Simulation summary

InGaZnO$_4$ in a low-density amorphous state at 4.75 g/cm³, Ga atom (bonded to 4 O; 2.94 Å from the defect) at interstitial H (charge +1; as a hydroxyl; nearest metals Zn at 2.3 Å, Zn at 2.4 Å, In at 2.6 Å, Zn at 2.7 Å and Ga at 2.9 Å) / r²SCAN (remark: not checked against measurements; a learned potential made the glass; without the cell's charged background, about 0.2 eV higher per unit of positive charge; with the core hole its sign may differ) / Ga 1s XPS binding energy shift (initial-state approximation) referenced to the mean of all Ga sites in the defect-free film: 0.29 eV / initial-state gallium 1s core-electron binding energy minus that of the same atom without the defect: 0.15 eV